First-principles data

r2SCAN molecular dynamics run on α-cristobalite SiO₂(101) with 4.9 ≡Si–OH per nm² and 2.5 added HCl per nm², recoil ejection of H3O from the surface, centre-of-mass kick of H₃O away from the surface along its normal, not covalently bonded, O lying 0.99 Å below the highest atom, 1.63 nm² cell, 0 K (remark: not checked against measurements; it's an ion on the surface but leaves neutral, so this includes moving an electron; may be off, as the trajectory didn't conserve energy well; the threshold for a recoil of one of its atoms alone could be quite different) finished: threshold recoil energy for ejection of O as OH₂(ClH) = 1.63 eV
r2SCAN meta-GGA run on amorphous phase of In-Ga-Zn-O with 1:3:6 cation stoichiometry, H atom (neighbours Zn at 1.63 Å (which has 3 O), Zn at 1.79 Å (3 O); nearest O at 2.55 and 2.68 Å) at an O vacancy holding one H (charge -1; as H on metal; the missing O was bonded to 4 Zn; nearest metals Zn at 1.6 Å, Zn at 1.8 Å, Zn at 1.8 Å, Zn at 2.3 Å and Zn at 3.1 Å) (remark: such values missed their lab check, which had only other elements; a learned potential made the glass; metals trap two of the electrons, and in HSE06 such forms are almost never as stable as charge +1) finished: nuclear quadrupole coupling constant C_Q of ²H = 0.068 MHz, ηQ = 0.29
PBEsol on HSE06 geometries run on rutile stannic oxide (P4₂/mnm), substitutional technetium impurity at the tin site, charge +2, spin 1/2, about D2h symmetry, nucleus: Sn with 6 O at 2.04 to 2.17 Å, 3.76 Å from the atom with the most spin, mean of 4 alike finished: atomic spin population (Voronoi partitioning) = 0.003 electrons
DFT (PBEsol) run on Pt adatom on Pd(100) finished: nearest-neighbor Pd distance at the saddle point of the minimum-barrier hop = 2.44 angstrom, saddle-point height over the outermost atom of the clean surface, lowest-energy hopping path = 1.81 angstrom, Bader charge at the transition state for the most favourable hop = -0.17 e, magnitude of the Hirshfeld atomic spin population N↑ − N↓ of the adatom at the easiest hop's saddle point = 0.00 μ_B
r2SCAN meta-GGA run on GaAs (F-43m), Au on Ga's site at the As core of the 30° Shockley partial, Burgers vector 1/6⟨112⟩, line along ⟨110⟩, glide plane (111), core structure: glide set, with its core atoms paired along the line, one defect per 16.0 Å of line (remark: this method missed its lab check in Si; includes the potential of a charged line, which depends on the cell) finished: defect–dislocation binding energy for q = -1, positive for attraction = 1.07 eV
r2SCAN+rVV10 run on Ta(110) with 0.8 Br per nm² on its terrace, etch step *TaBr3 + *Br → TaBr4(g) (the Ta is an adatom, and takes Br from the terrace), 1.23 nm² cell (remark: the open-shell product is less sure) finished: zero-point vibrational energy correction to the reaction energy, final state the separated products = -0.02 eV
r2SCAN meta-GGA run on amorphous Ga₂O₃, Ga atom (bonded to 4 O; 3.25 Å from the defect) at an O vacancy (charge +2; the missing O was bonded to 3 Ga; nearest metals Ga at 1.6 Å, Ga at 2.5 Å, Ga at 2.7 Å, Ga at 3.2 Å and Ga at 3.3 Å) (remark: not checked against measurements; a learned potential made the glass; without the cell's charged background, about 0.2 eV higher per unit of positive charge; with the core hole its sign may differ) finished: Ga 1s BE shift (initial state only) vs. mean Ga BE of the defect-free film = -0.48 eV, initial-state ΔBE(Ga 1s) vs. the same atom without the defect = -0.29 eV
optB88-vdW on rev-vdW-DF2 geometries run on clean hexagonal La₂O₃(0001) slab, ordered monolayer of the phosphonic acid C12H27O3P (R-PO(OH)2 → RPO3H* + H*, R = dodecyl, H* on a surface anion) (remark: not checked against measurements; a small difference, which magnifies errors; at one density or more, protons moved, so the layer isn't quite the equation's product; at one density or more, includes a rearrangement of the surface) finished: incremental reaction energy per added molecule (2.99 → 3.74 nm⁻², negative if exothermic) = -4.7 eV, incremental reaction energy per added molecule (3.74 → 4.99 nm⁻², negative if exothermic) = -0.2 eV
HSE06 hybrid DFT run on interstitial O near the interface of SiO2 on 4H-SiC(1-100), 5.5 Å into the 4H-SiC from interface 2, bonded to 1 C + 1 Si at charge 0, bonded to 4 Si at charge -2 (remark: one site in one model; its depth differs with its charge; this method missed its lab check; includes rebonding) finished: ΔQ (0/-2) = 10.2 amu^½ Å
r2SCAN+rVV10 run on OH-terminated amorphous InGaZnO₄ (6.9 OH nm⁻²), band of the Si-H stretch of SiH2 bonded to N and O (the higher in wavenumber of 2 such; one mode per cell) at the reacting site before the step O-H* + O-SiH2(NEt2)* → (O)2SiH2* + HNEt2 (earlier: SiH2(NEt2)2 binds at O-H and loses NEt2 as HNEt2), cell area 1.2 nm² (remark: one small patch, and a learned potential made the glass) finished: average length of the stretching bonds = 1.485 angstrom, Cartesian harmonic force constant k coupling the two atoms along their bond = 15.9 eV/Å²
TASK run on near-interface Zn_Si in an a-SiO₂/a-InGaZnO₄ stack, a-SiO₂ side, 0.8 Å from interface 2, site with 4 O nearest neighbors (remark: one site in one model; includes a wider rearrangement of the stack; involves a charge at which the stack's own anions bond to each other; not converged with the cell's size; the same calculation in HSE06 missed its lab check) finished: defect level (0/-2) above EV of a-InGaZnO₄ = 0.59 eV
DD-PBE0 on HSE06 geometries run on monoclinic zirconium dioxide, fluorine-nitrogen pair (F_O–N_O), charge -1, spin 1/2, on the O site with 4 Zr at a mean 2.21 Å and the O site with 3 Zr at a mean 2.09 Å, about C1 symmetry, nucleus: Zr with 6 O at 2.10 to 2.30 Å and 1 F at 2.18 Å, with the most spin (remark: hardly checked against measurements for such a metal; much of the isotropic part may be the PAW potential's error; the isotropic part is numerically unsure by about 3 MHz; the orbital term is left out, and may be large; the isotropic part lacks core polarization) finished: isotropic hyperfine parameter a for zirconium-91 = 54.6 MHz
HSE06 hybrid DFT run on 3C-silicon carbide, substitutional vanadium impurity at the silicon site, 3C polytype, charge -1, spin 1, about Td symmetry, nucleus: V with 4 C at 2.02 Å, part of the defect and with the most spin finished: atomic spin population (Voronoi partitioning) = 1.869 electrons, s contribution to the site's PAW-sphere spin magnetisation = 0.016 electrons, Np↑ − Np↓ in the atom's PAW sphere = 0.007 electrons, d-orbital spin population in the atom's PAW sphere = 1.807 electrons
rev-vdW-DF2 run on saddle point for H migration into the Si-terminated (101̄2) surface of TaSi₂, H overlayer of areal density 9.8 nm⁻² (10 atoms per cell), most weakly held atom between its optimal sites on the surface and no more than 2.15 Å beneath it, remainder left adsorbed finished: H height above the topmost atoms of the clean surface = -1.22 angstrom, shortest d(H–Si) = 1.67 angstrom, shortest d(H–Ta) = 1.83 angstrom, distance from H to its nearest H neighbor in the adlayer = 3.03 angstrom, QTAIM charge of H = -0.57 e
PBEsol at r2SCAN's lattice run on wurtzite aluminum nitride (P6₃mc), boron-oxygen pair (B_Al–O_N), Cs geometry, charge q = 0 finished: average B–N bond length over 3 bonds to the defect B = 1.583 angstrom, average O–Al bond length over 3 bonds to the defect O = 1.829 angstrom
PBEsol on HSE06 geometries run on ordered Hf₀.₅Zr₀.₅O₂ (Pc), tungsten-vacancy pair (W_Hf–Vac_Hf), polar orthorhombic phase, Hf and Zr in alternate (001) planes, charge -1, spin 1/2, about C1 symmetry, nucleus: Zr with 7 O at 2.03 to 2.30 Å, 4.17 Å from the atom with the most spin (remark: this charge is never the stable one; the isotropic part is numerically unsure by about 3 MHz; the isotropic part lacks core polarization) finished: isotropic hyperfine parameter a for zirconium-91 = -17.0 MHz